{"compound": "Cu2RbCs3AsP", "space_group": "No. 6", "method": "HSE06 hybrid DFT", "remark": "doubtful: it includes the strain energy of another functional's geometry", "energy of mixing ΔE_mix (reference states: Cs3RbCu2As2 and Cs3RbCu2P2, both in space group Pm) [meV/atom]": -2.015}